First-principles data

monoclinic gallium oxide, substitutional lead on the gallium site, charge -1, on the Ga site with 6 O at 1.94 to 2.07 Å, atom: Pb with 6 O at 2.28 to 2.47 Å, part of the defect by r2SCAN ΔSCF (remark: such values missed their lab check, which had only other elements; the frozen core may make Pb's shifts too large) → core-level Pb 4f binding-energy shift (relative to Pb on Ga's site at charge +1) -2.19 eV, initial-state part of the Pb 4f shift (relative to Pb on Ga's site at charge +1) -2.23 eV, final-state (screening) part of the Pb 4f shift (relative to Pb on Ga's site at charge +1) 0.04 eV